First-principles data

Ir3Co (space group I4/mmm), -2% uniaxial strain along [001] / DFT (r2SCAN) / calculated bandgap energy: 0.00 eV
Pt2ZnGe2 (space group P-3m1), at 4 GPa / hybrid DFT (HSE06) / cell volume per atom: 16.4 Å³/atom
InGaO3 (space group C2/c) / SCAN+rVV10 (remark: doubtful: it includes the strain energy of another functional's geometry) / ΔEf: -2.02 eV per atom
Ba6SiGeO2 (space group I-42m) / DFT (r2SCAN) / lattice parameter a: 7.563 Å / unit-cell edge length c: 10.78 Å / crystal density: 5.151 g/cm3 / ⟨dNN⟩: 2.857 Å / distance from germanium to the closest atom in its first coordination shell: 3.432 Å / first-shell Ge bond distance (max.): 3.781 Å
Be4FeGe (space group F-43m) / PBEsol+DMFT / largest lasting magnetic moment of any d shell in the paramagnetic regime: 0.079 μ_B / max. d-shell μ_inst: 1.583 μ_B / quasiparticle mass enhancement factor m*/mb: 1.073
CoPtAl2 (space group P1) / DFT (r2SCAN) / average DOS within approximately ±0.4 eV of the Fermi level: 0.348 states/eV per atom / spin polarisation near the Fermi level: -28.03 % / largest local magnetic moment (spin contribution): 1.260 μ_B
CaRh2O6 (space group P-31m) / PBEsol+SOC / average DOS within approximately ±0.2 eV of the Fermi level: 0.847 states/eV per atom / largest local magnetic moment (spin contribution): 0.570 μ_B / largest orbital moment magnitude on any atom: 0.009 μ_B
ZnO (space group P3m1) / hybrid DFT (HSE06) / calculated lowest direct band-gap energy E_dir: 2.410 eV / median energy of optical transitions: 10.11 eV; vs experiment: ZnO (wurtzite, P63mc): band gap = 3.2 eV
MnCu2Ga (space group Fm-3m), initial space group I4/mmm / rSCAN / magnetization M: 0.98 μB per atom
TiSi2O6 (space group C2), +3.6% axial strain along [010] at fixed cross-section / hybrid DFT (HSE06) / calculated lowest direct band-gap energy E_dir: 6.084 eV
BaAgBiS3 (space group P21/m) / DFT (r2SCAN) / ΔEf: -1.05 eV per atom
Fe2PdNi5 (space group Pbam), +1% (001) biaxial strain / EAM (force field) / E_strain: 0.852 meV/atom / half-trace of the in-plane stress tensor (compression negative): 1.107 GPa
Sc2Fe2Zn (space group Immm) / PET-OMat-S (machine-learned potential) / ΔEf: -0.16 eV per atom
Bi2SbTe4 (space group Imma) / DFT (PBEsol) / cell volume per atom: 34.1 Å³/atom
Ca2Cu2ZnO2S2 (space group I4/mmm), +3% (100) biaxial strain, out-of-plane dimension fixed / SCAN / calculated bandgap energy: 1.12 eV
CaZn3In (space group I4mm) / DFT (PBEsol) / cell volume per atom: 20.2 Å³/atom